Simulation summary

| formula | symmetry | method | WF [eV] |
|---|---|---|---|
| AuSc₂(102) | No. 62 | LDA | 3.19 |